First-principles data

Within LDA on r2SCAN+rVV10 geometries, a shorted capacitor of polar (Pca21) Hf0.5Zr0.5O2 (001) between Mo(110) electrodes (8 cation planes thick, ordered alloy, bcc Mo strained to fit the film, abrupt single-domain model, polarization counted from cubic fluorite, with Al in place of the metal of the electrode's first plane at its top interface, polarized toward the top interface) (remark: not checked against measurements) is found to have a normal component of the electric field within the film (negative if directed against the polarisation) of -4.4 MV/cm.
the reaction NHN* → N2* + H* on Pt(111) was studied in rev-vdW-DF2 (remark: this method missed its lab check; the saddle is mainly another motion than the bond's breaking), where its barrier height from the adsorbed reactant to the transition state equals 0.76 eV.
Within DFT-PBEsol, antipolar orthorhombic (Pbca) Hf$_{0.5}$Zr$_{0.5}$O$_{2}$ doped with 12.5 cat.% Ce (clamped to the polar phase's (001) plane at -2% biaxial strain, in its own lowest orientation, one quasi-random Hf14Zr14Ce4O64 cell) (remark: not checked against measurements) is found to have a total energy difference with respect to the Pca2_1 ferroelectric film of -31.8 meV per formula unit.
Within rev-vdW-DF2//r2SCAN+rVV10, the etch step *RuF2 + *F → RuF3(g) (the Ru is an adatom, and takes F from the terrace) on (110) surface of RuAl with 1.0 terrace F per nm² (1.00 nm² cell) (remark: not checked against measurements; a higher saddle may lie on the way; its electronic state is in doubt; r2SCAN+rVV10's magnetism here may be an artefact) is found to have a reaction barrier of 0.90 eV and a reverse barrier from the adsorbed products of 0.09 eV.